Computed values

1. rhombohedral barium lanthanum zirconium oxide (BaLa2ZrO6) [No. 146]: DFT-PBEsol theoretical band gap 3.89 eV
2. cubic magnesia [No. 225], uniaxially strained by +1% along [111]: PET-OMat-S (machine-learned potential) energy relative to the unstrained cell 0.983 meV/atom, uniaxial stress, positive in tension 3.240 GPa